r2SCAN meta-GGA run on monoclinic NiPtCu2 in C2/m finished: elastic stiffness constant C44 = 113 GPa, elastic stiffness constant C55 = 66.8 GPa, elastic stiffness constant C66 = 56.8 GPa, elastic stiffness constant C15 = 15.2 GPa, elastic stiffness constant C25 = 19.3 GPa, elastic stiffness constant C35 = -50.3 GPa
r2SCAN+rVV10 run on rhombohedral K3Au3Sb2 in R-3m finished: elastic stiffness constant C11 = 40.9 GPa, elastic stiffness constant C12 = 14.7 GPa, elastic stiffness constant C13 = 17.1 GPa, elastic stiffness constant C33 = 50.0 GPa, elastic stiffness constant C44 = 13.4 GPa, elastic stiffness constant C14 = -7.1 GPa
r2SCAN meta-GGA run on orthorhombic LaNi4Al in Cmmm finished: elastic stiffness constant C11 = 201 GPa, elastic stiffness constant C12 = 88.7 GPa, elastic stiffness constant C13 = 99.4 GPa, elastic stiffness constant C22 = 213 GPa, elastic stiffness constant C23 = 90.9 GPa, elastic stiffness constant C33 = 245 GPa
r2SCAN meta-GGA run on tetragonal LaMn2P2 in I4/mmm finished: elastic stiffness constant C11 = 155 GPa, elastic stiffness constant C12 = 51.9 GPa, elastic stiffness constant C13 = 48.0 GPa, elastic stiffness constant C33 = 112 GPa, elastic stiffness constant C44 = 30.5 GPa, elastic stiffness constant C66 = 53.7 GPa
r2SCAN meta-GGA run on monoclinic Sc6AsP3S2 in C2/m finished: elastic stiffness constant C46 = -7.7 GPa
r2SCAN meta-GGA run on monoclinic La2CoAgGa in P21/m finished: elastic stiffness constant C44 = 17.6 GPa, elastic stiffness constant C55 = 12.9 GPa, elastic stiffness constant C66 = 21.6 GPa, elastic stiffness constant C15 = 7.3 GPa, elastic stiffness constant C25 = 9.1 GPa, elastic stiffness constant C35 = 12.6 GPa
r2SCAN+rVV10 run on LaSe2 in P21/c finished: elastic stiffness constant C44 = 54.7 GPa, elastic stiffness constant C55 = 32.6 GPa, elastic stiffness constant C66 = 32.9 GPa, elastic stiffness constant C15 = 0.4 GPa, elastic stiffness constant C25 = 2.1 GPa, elastic stiffness constant C35 = 3.5 GPa
r2SCAN meta-GGA run on orthorhombic NbNi5 in Cmmm finished: elastic stiffness constant C11 = 311 GPa, elastic stiffness constant C12 = 190 GPa, elastic stiffness constant C13 = 181 GPa, elastic stiffness constant C22 = 303 GPa, elastic stiffness constant C23 = 181 GPa, elastic stiffness constant C33 = 316 GPa